Calculated properties

When BiS₂(001) in C2/m (22.0 Å thick) is calculated with PBEsol, the electron affinity is 3.89 eV.
We ran HSE06@PBE on InGaAlP₃(010) in Imm2 (8.0 Å thick) and found that its electron affinity is 3.83 eV.
When ScCuS₂(112̄0) in P3m1 (7.4 Å thick) is calculated with PBE, the electron affinity is 3.59 eV.
We ran HSE06@PBE on a (110) film of AlN (about 11 Å thick, with In for the outermost Al) and found that its electron affinity is 3.95 eV.
We ran PBEsol on Pb₂TeS(112̄0) in R3̄m (8.7 Å thick) and found that its electron affinity is 3.67 eV.
When zinc-blende CdSe(110) (13.1 Å thick) is calculated with LDA, the electron affinity is 4.62 eV. In experiments on CdSe (wurtzite, P63mc), the electron affinity is 4.95 eV (300 K).
When a free-standing 2D crystal of SnBiSbTe₄ is calculated with LDA, the electron affinity is 4.71 eV.
When a sheet of BiSb3Se3Te3 in Cm (2 layers) is calculated with PBE+D3(BJ) (remark: doubtful), the electron affinity is 4.91 eV.
When a free-standing 2D crystal of HfS₃ in P2₁/m (2-layer slab) is calculated with r2SCAN, the electron affinity is 4.79 eV.
When Cd₂SSe(100) in Pmn2₁ (4.2 Å thick) is calculated with HSE06@PBE, the electron affinity is 3.41 eV.
We ran PBE on the (100) surface of MgGeO3 in C2/m (11.6 Å film) and found that its electron affinity is 5.08 eV.
When Y₂HfO₅(001) in Cmcm (10.9 Å thick) is calculated with PBEsol, the electron affinity is 1.29 eV.
When Hg₂ZnSTe₂(010) in Imm2 (8.8 Å thick) is calculated with RPBE, the electron affinity is 4.15 eV.
When Cd₅S₃Se₂(010) in Cm (6.4 Å thick) is calculated with PBE, the electron affinity is 4.17 eV.
We ran HSE06@PBE on a sheet of Sb2Se3 in Pnma (3 layers) and found that its electron affinity is 4.03 eV. Measurements on Sb2Se3 (Pnma) find an electron affinity of 4.15 eV.
When the (110) surface of rock-salt BaS in Fm-3m (6.8 Å film) is calculated with PBE+D3(BJ), the electron affinity is 2.34 eV. Measurements on BaS (cubic, Fm-3m) find an electron affinity of 0.84 eV (800 K).
We ran revPBE+D3(BJ) on Cu₂InGaO₄(112̄0) in P3̄m1 (8.0 Å thick) and found that its electron affinity is 4.32 eV.
When wurtzite CdTe(101̄0) (15.9 Å thick) is calculated with PBEsol, the electron affinity is 4.12 eV. In the lab, CdTe (zinc blende, F-43m) shows an electron affinity of 4.28 eV (300 K).
When InGaAlSb₃(112̄0) in P3m1 (4.4 Å thick) is calculated with LDA, the electron affinity is 3.81 eV.
When CoSbO₄(110) in Imma (8.4 Å thick) is calculated with PBE+rVV10L, the electron affinity is 5.07 eV.
When a free-standing 2D crystal of HfSeS in Cm (2-layer slab) is calculated with MS2, the electron affinity is 5.12 eV.
When InAlPSb(112̄0) in P3m1 (6.4 Å thick) is calculated with PBE, the electron affinity is 4.59 eV.
We ran r²SCAN+D3(BJ) on InGaAs₂(112̄0) in P3m1 (4.2 Å thick) and found that its electron affinity is 3.64 eV.
When the (110) surface of BeSnP2 in I-42d (9.5 Å film) is calculated with HSE06@PBE, the electron affinity is 4.56 eV.
When the (110) surface of chalcopyrite AgGaSe2 in I-42d (6.3 Å film) is calculated with PBEsol, the electron affinity is 4.38 eV.
We ran HSE06@PBE on Sr₂PdO₃(001) in Immm (6.4 Å thick) and found that its electron affinity is 2.13 eV.
When the (100) surface of In2GaAsSb2 in Imm2 (8.9 Å film) is calculated with r2SCAN, the electron affinity is 3.84 eV.
We ran r²SCAN+D3(BJ)-ATM on SnGe₃(112̄0) in R3m (6.4 Å thick hydrogen-passivated film) and found that its electron affinity is 3.63 eV.
We ran PBE on the (010) surface of SnSiO4 in Cmmm (12.9 Å film) and found that its electron affinity is 5.76 eV.
We ran r2SCAN on CdBiS₂Br(100) in C2/m (6.6 Å thick) and found that its electron affinity is 4.09 eV.
When the (100) surface of beta-GaAlO3 in C2/m (5.9 Å film) is calculated with HSE06@PBE, the electron affinity is 3.48 eV.
When HfSiC₂(112̄0) in P3m1 (6.7 Å thick) is calculated with PW91, the electron affinity is 2.63 eV.